Computed values

a 4-layer stack of BN in Ab Bc Cb Bc stacking, sites lettered from the bottom, anions in capitals / rev-vdW-DF2 with spin-orbit coupling (remark: not checked against measurements) / layer-resolved CBM weight (layer 1, numbered bottom to top) 8 % / layer-resolved CBM weight (layer 2, numbered bottom to top) 33 % / layer-resolved CBM weight (layer 3, numbered bottom to top) 45 % / layer-resolved CBM weight (layer 4, numbered bottom to top) 14 %
4-layer stack of InSe in AbbA CaaC BccB CbbC stacking, stacking order: bottom → top, anions: uppercase / r²SCAN+rVV10 (remark: not checked against measurements) / layer-resolved CBM weight (layer 1, numbered bottom to top) 21 % / layer-resolved CBM weight (layer 2, numbered bottom to top) 31 % / layer-resolved CBM weight (layer 3, numbered bottom to top) 29 % / layer-resolved CBM weight (layer 4, numbered bottom to top) 19 %
AbA/BcB/AbA/BaB-stacked 4L WS2, stacking order: bottom → top, anions: uppercase / rev-vdW-DF2 with spin-orbit coupling (remark: not checked against measurements) / layer-resolved CBM weight (layer 1, numbered bottom to top) 17 % / layer-resolved CBM weight (layer 2, numbered bottom to top) 29 % / layer-resolved CBM weight (layer 3, numbered bottom to top) 45 % / layer-resolved CBM weight (layer 4, numbered bottom to top) 10 %
4-layer WSe2 slab with the stacking sequence AbA/BaB/AcA/CaC, stacking order: bottom → top, anions: uppercase / HSE06 on r²SCAN+rVV10 geometries (remark: not checked against measurements) / layer-resolved CBM weight (layer 1, numbered bottom to top) 22 % / layer-resolved CBM weight (layer 2, numbered bottom to top) 41 % / layer-resolved CBM weight (layer 3, numbered bottom to top) 27 % / layer-resolved CBM weight (layer 4, numbered bottom to top) 11 %